Computed values

1. Ag4Cu6F19 (No. 197): DFT (r2SCAN) heat of formation -1.6 eV per atom
2. Br5CuK2 (No. 107): r²SCAN+rVV10 heat of formation -1.1 eV per atom